Simulation summary

Task: estimate the r2SCAN on PBEsol geometries result for carbon atoms inserted at random interstitial positions in cubic nickel monoaluminide [Pm-3m] (2.8 per 100 lattice sites, begun on the site that a DFT search chose) (remark: the interstitials may not be on their most stable site; many interstitials left their starting site).
Answer: ΔE per interstitial when the relaxation is started instead from the site chosen by a machine-learned potential -0.02 eV